DFT results

1. reduced-density amorphous InGaZnO4 (ρ = 4.75 g cm⁻³), Ga atom (bonded to 4 O; 3.60 Å from the defect) at an O vacancy holding one H (charge -1; as H on metal; the missing O was bonded to 2 In and 1 Zn; nearest metals In at 2.1 Å, In at 2.1 Å, Zn at 2.2 Å, Zn at 2.7 Å and Zn at 3.6 Å): DFT (r2SCAN) (remark: such values missed their lab check; a learned potential made the glass; metals trap two of the electrons, and in HSE06 such forms are almost never as stable as charge +1) quadrupole coupling C_Q of ⁷¹Ga 21.4 MHz, field-gradient asymmetry η 0.83
2. α-cristobalite SiO2(101) surface with a single-silanol density of 4.9 nm⁻², reaction O-GaEt2* + NH3 → O-GaEt(NH2)* + C2H6 (co-reactant's ligand exchange; following O-H* + GaEt3 → O-GaEt2* + C2H6; the grafted Ga is bonded to one O and one OH of the surface), 1.63 nm² cell: RPBE//r2SCAN+rVV10 (remark: not checked against measurements) adsorption energy before reaction (negative if bound) -0.73 eV, reaction energy (from the separated reactants to the separated products) -0.79 eV, reaction energy (from the separated reactants to the separated products, at the best site found) -0.91 eV, reaction energy (from the separated reactants to the adsorbed products, before desorption) -0.53 eV, desorption energy of the gaseous product -0.26 eV